Simulation summary

a freestanding (001)-oriented tetragonal Hf0.5Zr0.5O2 (P42/nmc) thin film with a thickness of 8 cation layers (2 O replaced (2 F for each) per 26 Å² surface cell per side, layer-by-layer Hf/Zr ordering, indices of the 3.6 × 3.6 × 5.2 Å bulk cell) was studied in r2SCAN+rVV10 (remark: not checked against measurements; the film left that phase as it relaxed, and what it became depends on the search; the k-mesh can miss a band edge), where its IP (average of both sides) equals 8.60 eV, its average electron affinity (EA) of the top and bottom surfaces equals 3.92 eV and its calculated band-gap energy (counting any surface states) equals 4.68 eV.
the GaCl2 + NH3 dissociation channel of the isolated GaCl2(NH3) molecule was studied in CCSD(T)//ωB97X-D3(BJ) (remark: not checked against measurements), where its 0 K bond dissociation energy equals 0.94 eV.
[Co(C2H8N2)2(H2O)2]²⁺(aq) (octahedral, quartet, ligand bound by 4 amine N; ligand, in any protonation state: ethylenediamine) was studied in ωB97M-V/SMD//B3LYP-D4 with no outer waters, where its ε_HOMO equals -9.052 eV, its ε_LUMO (orbital may be diffuse) equals 0.701 eV, its Gibbs energy of solvation in a continuum solvent equals -788.8 kJ mol⁻¹ and its dipole moment relative to the centre of mass equals 0.08 D.
the gas-phase dissociative ionization e⁻ + LuCl → Lu⁺ + Cl + 2 e⁻ was studied in CCSD(T)//ωB97X-D3(BJ) (remark: not checked against measurements), where its minimum energy thermochemically required for the reaction at 0 K equals 10.86 eV.
interstitial hydrogen near the interface between HfO2 and Si(001) (0.6 Å into the Si from interface 1, the upper (001) face of Si against HfO2, bonded to 1 O at charge +1, bonded to 1 Hf + 1 Si at charge -1) was studied in TASK (remark: one site in one model; one charge is only metastable; its depth differs with its charge; the same calculation in HSE06 missed its lab check), where its (+1/0) charge transition level above the Si VBM equals 1.98 eV and its (+1/-1) charge transition level above the Si VBM equals 1.09 eV.
An O atom (bonded to 4 Zn; 3.02 Å from the defect) at an O vacancy (charge +2; the missing O was bonded to 4 Zn; nearest metals Zn at 2.4 Å, Zn at 2.5 Å, Zn at 2.5 Å, Zn at 2.6 Å and Zn at 2.8 Å) in non-crystalline In-Zn oxide of metal composition In:Zn = 1:3 was studied in LAK on r2SCAN geometries (remark: such values missed their lab check; a learned potential made the glass), where its C_Q(¹⁷O) equals 0.96 MHz.
the gas-phase ion-pair formation e⁻ + C2F2 → CF⁺ + CF⁻ + e⁻ (parent molecule: difluoroacetylene) was studied in CCSD(T)//ωB97X-D3(BJ) (remark: not checked against measurements), where its minimum energy thermochemically required for the reaction at 0 K equals 13.50 eV.
Nb substituting for W at the unstable stacking fault for 1/2[1-11] slip on (110) in W [Im-3m, #229] was studied in r2SCAN meta-GGA (remark: not checked against measurements), where its segregation energy at the site closest to the fault plane (negative = bound) equals -0.073 eV and its change in fault energy per 1% of sites, estimated for a dilute random solid solution equals 0.4 mJ/m².
The reaction O-SiHCl2* + NH3 → O-SiHCl(NH2)* + HCl (co-reactant's ligand exchange; following O-H* + SiHCl3 → O-SiHCl2* + HCl; the grafted Si is bonded to one O of the surface) on α-cristobalite SiO2(101) with single silanols (one OH per surface Si) at 4.9 per nm² (periodic surface cell, 1.63 nm²) was studied in transition-state theory on ωB97M-V//r2SCAN+rVV10 (remark: r2SCAN+rVV10 missed its lab check on barriers; the products lie above the transition state), where its log₁₀ of the first-order rate constant for reaction from the adsorbed state, in s⁻¹, at 300 °C equals 7.8 and its log₁₀ of the first-order rate constant for reaction from the adsorbed state, in s⁻¹, at 400 °C equals 8.5.
Within ωB97M-V//ωB97X-D3(BJ), the unimolecular gas-phase decomposition of the rearranged SiHBrI2 monocation to SiHBrI⁺ + I (remark: not checked against measurements) is found to have a dissociation energy at 0 K of 1.09 eV.
The reaction SiHCl3(g) → SiCl3* + H* (dissociative adsorption) at the two atoms of one dimer (bare Ge and bare Ge) on Si(001)-(2×1):H surface, apart from the reacting sites (periodic surface cell, 2.36 nm²) was studied in HSE06-D3(BJ)//r2SCAN+rVV10 (remark: not checked against measurements), where its adsorption energy prior to reaction, negative for binding equals -0.54 eV and its reaction energy relative to the separated reactants equals -2.19 eV.
Within rev-vdW-DF2, the reaction CH3NHCHCH2* → CH3NHCCH2* + H* on Ni(111) is found to have a C-H separation at the saddle point for the dissociating bond of 1.70 Å, a magnitude of the imaginary vibrational wavenumber at the saddle point, slab kept rigid of 818 cm⁻¹, a net Bader charge of the adsorbate at the transition state of -0.23 e and a zero-point energy correction to the forward activation energy of -0.17 eV.
Tetrakis(dimethylamido)hafnium adsorbed on a full inhibitor layer of acetylacetone (enol) (bound by Hacac + NH2* → C5H7O2* + NH3; 3.4 per nm²), less one molecule per cell, on amorphous Si3N4 surface with 4.3 NH2 nm⁻² and 4.3 NH nm⁻² (simulation cell cross-section 1.16 nm²) was studied in rev-vdW-DF2//r2SCAN+rVV10 (remark: not checked against measurements; one patch of a glass that a learned potential made; the slab has a lower form), where its non-dissociative adsorption energy (negative if bound) equals -0.90 eV.
Within r2SCAN meta-GGA, a Zn atom (bonded to 5 O; 2.44 Å from the defect) at interstitial H (charge +1; as a hydroxyl; nearest metals Zn at 2.4 Å, Zn at 2.5 Å, Zn at 2.5 Å, In at 2.7 Å and Ga at 2.9 Å) in a-InGaZnO4 (remark: such values missed their lab check; a learned potential made the glass) is found to have a ⁶⁷Zn NMR quadrupolar coupling parameter C_Q of 23.8 MHz and a ηQ of 0.27.
HCN adsorbed on Mo/N-terminated β-Mo2N(001) was studied in optB88-vdW//rev-vdW-DF2 (remark: the same calculation in rev-vdW-DF2 missed its lab check on binding energies), where its free energy of adsorption with harmonic vibrational contributions at 200 °C and 10 Pa equals -1.09 eV, its free energy of adsorption with harmonic vibrational contributions at 300 °C and 10 Pa equals -0.84 eV and its free energy of adsorption with harmonic vibrational contributions at 400 °C and 10 Pa equals -0.59 eV.
Within transition-state theory on rev-vdW-DF2//r2SCAN+rVV10, acetic acid adsorbed on bare Mo(110) (1.12 nm² cell) (remark: this method missed its lab check on desorption; the adsorbed molecule has a nearly broken bond) is found to have an Arrhenius parameter Ea of molecular desorption at 250 °C of 1.65 eV, a common logarithm of k_des in s⁻¹ for the molecularly adsorbed species leaving intact at 150 °C of -1.0, a common logarithm of k_des in s⁻¹ for the molecularly adsorbed species leaving intact at 250 °C of 2.8, a common logarithm of k_des in s⁻¹ for the molecularly adsorbed species leaving intact at 350 °C of 5.3 and a common logarithm of k_des in s⁻¹ for the molecularly adsorbed species leaving intact at 450 °C of 7.1.
Within r2SCAN meta-GGA, vacancy-compensated Zn-doped Pca2₁ Hf0.5Zr0.5O2, Zn on 9.38% of cation sites and vacancies on 4.69% of O sites (fully relaxed Zr15Hf14Zn3O61 supercell, one special quasi-random structure) (remark: not checked against measurements) is found to have an isotropic aggregate bulk modulus, (KV + KR)/2 of 191 GPa and a G_VRH of 85 GPa.
interstitial fluorine in amorphous indium gallium oxide (In:Ga = 1:5) (site of a twofold-coordinated fluoride anion at charge -1, F–Ga and F–In distances of 1.95 and 2.16 Å respectively, Fermi energy at the conduction band edge, with respect to ½F2) was studied in HSE06 (relaxed in HSE06) (remark: a learned potential made the glass; not checked against measurements; one site in one model), where its energy of formation for charge state -1 equals -3.77 eV.
free-standing ML h-BN containing the O_B–H adatom complex was studied in r2SCAN+rVV10 (remark: the same atoms are lower as another defect; depends on the cell's size; not checked against measurements), where its formation energy when neutral (from O2 gas, H2 gas and α-B) equals 5.31 eV.
Within RPBE on r2SCAN+rVV10 geometries, one Mo atom on defect-free freestanding single-layer 1T-PtS2 (remark: not checked against measurements; a trap on the path costs more to leave; this method shows no barrier at that structure) is found to have an Eb for penetration through the sheet, from the landing site of -0.01 eV.
Within LDA on r2SCAN+rVV10 geometries, a short-circuited Re(0001)/ZrO2(001)/Re(0001) capacitor with a polar Pca2_1 film (single-domain film of 8 cation planes, atomically sharp contacts to hcp rhenium strained to match it, polarization with respect to the cubic fluorite phase) (remark: the same calculation in r2SCAN+rVV10 missed its lab check; the electrode is strained by up to 6.0%; includes any change in the interface's bonding) is found to have a ferroelectric modulation of the electron barrier height (polarisation away from minus towards the electrode) of -0.50 eV.
An O atom (bonded to 1 In, 1 Ga and 2 Zn at 1.91 to 2.33 Å) in amorphous InGaZnO_x (In/Ga/Zn molar ratio 4/2/3) (quenched, defect-free, sample ID 4) was studied in HSE06 on r2SCAN geometries (remark: such values missed their lab check; a learned potential made the glass; the sign means little, as η is near 1), where its C_Q(¹⁷O) equals -2.38 MHz.
The reaction MoOF4 → MoOF3* + F* on a-HfO2 slab with 6.7 surface OH per nm² (in-plane cell area 1.19 nm², pressure of the gas 10 Pa) was studied in transition-state theory on r2SCAN+rVV10 (remark: this method missed its lab check on sticking probabilities; a higher saddle may lie on the way; includes a rearrangement of the surface; one patch of a glass that a learned potential made; other bonds change too; the adsorbed molecule has a nearly broken bond; the product can fall back, so it assumes a further step that takes 1 s), where its base-10 logarithm of the per-site net rate in s⁻¹ at 150 °C, assuming no competing reactions equals -1.0, its base-10 logarithm of the per-site net rate in s⁻¹ at 250 °C, assuming no competing reactions equals -0.9, its base-10 logarithm of the per-site net rate in s⁻¹ at 350 °C, assuming no competing reactions equals -0.9 and its base-10 logarithm of the per-site net rate in s⁻¹ at 450 °C, assuming no competing reactions equals -0.8.
2L ZrSe2 (parallel, AbC AbC) (stacking written from the bottom layer up, anion sites capitalized) was studied in rev-vdW-DF2 (remark: not checked against measurements), where its VBM relative to the vacuum level above equals -5.720 eV and its conduction band minimum relative to the top vacuum level equals -5.396 eV.